| Compound | System | Method | Remark | Result |
|---|---|---|---|---|
| electron-impact fragmentation of TaF5(OH2) gas into the cation TaF4(OH2)⁺ and the atomic anion F⁻ | - | ωB97M-V//ωB97X-D3(BJ) | not checked against measurements | E_th (thermochemical, 0 K) 9.52 eV |
| clean (110)-oriented RuAl surface | N atom (in C6H18N3Si; bonded to 2 C and Si, and to Ru of the surface) of reacted SiH(NMe2)3 (split into C6H18N3Si (on Ru) and H (on Ru)), 1.00 nm⁻² coverage | PBEsol ΔSCF on r2SCAN+rVV10 geometries | not checked against measurements; other products may be lower | N 1s core-electron binding energy shift (ΔCEBE) from N attached to 2 C and one Si in gaseous (Me2N)3SiH, with the substrate's pre-adsorption work function φ added -0.18 eV |
| adsorbed silver cluster of 6 atoms on clean ZrN(100) | lowest-energy non-flat-lying structure | r2SCAN+rVV10 | - | closest Ag···Ag contact within the cluster 2.69 angstrom; d_min(N_surf) 2.38 angstrom; cluster charge by Bader (QTAIM) partitioning -1.43 e; net Hirshfeld spin moment of the cluster 0.0 Bohr magnetons; adhesion energy of the cluster to the support, without cluster relaxation energy (positive = attractive) 5.48 eV |
| Sn(OH)⁻ formation by electron attachment to gas-phase SnF(OH) with loss of a neutral fluorine atom | - | B2GP-PLYP-D3(BJ)//ωB97X-D3(BJ) | not checked against measurements | E_th (thermochemical, 0 K) 4.51 eV |